{"formula": "freestanding ZrO2 membrane with (100) faces and 6 cation layers, derived from the polar oIII polymorph (Pca2_1)", "case": "polar axis c, 1×2 cell, bare, doped with 1 Al for Zr and 1 interstitial H per 51 Å² cell, dopants in the second cation layer", "xc": "PBEsol on r2SCAN+rVV10 geometries", "remark": "not checked against measurements; the doped film is only metastable", "dissolution energy of aluminium from α-alumina and H2O, with monoclinic ZrO2 as by-product [eV per Al]": 0.192, "change in E_vac(dopant side) − E_vac(far side) due to doping [eV]": -0.30}
{"formula": "freestanding HfO2 membrane with (101) faces and 6 cation layers, derived from the tetragonal P42/nmc polymorph", "case": "indexed on a 3.6 × 3.6 × 5.2 Å cell, bare, doped with 1 Al for Hf and 1 F for O per 45 Å² cell, dopants in the outermost cation layer", "xc": "PBEsol on r2SCAN+rVV10 geometries", "remark": "not checked against measurements; the doped film is only metastable", "solution energy (taking up corundum and HF and giving off monoclinic HfO2 and H2O) [eV per Al]": -0.827, "change in E_vac(dopant side) − E_vac(far side) due to doping [eV]": 0.10}